Computed values

Q: What does r²SCAN+rVV10 give for La2InSb4 in P-4m2?
A: The ratio of the two largest principal plasma energies (smaller/larger) is 1, the flat-surface solar absorptance is 51 %, the luminous transmittance in daylight (200 nm film) is 0.00 %, the plasmonic figure of merit −ε′/ε″ at 555 nm is 0.00, the reflectance at 555 nm is 45 % and the 555 nm reflectivity contrast between light polarizations is 2 points.

Task: estimate the DFT (r2SCAN) result for LaCr$_{2}$Si$_{2}$C in P4/mmm, no. 123.
Answer: ratio of the two largest principal plasma energies (smaller/larger) 1, flat-surface solar absorptance 48 %, luminous transmittance in daylight (10 nm film) 25 %, plasmonic figure of merit −ε′/ε″ at 633 nm 0.00, reflectance at 633 nm 47 % and 633 nm reflectivity contrast between light polarizations 5 points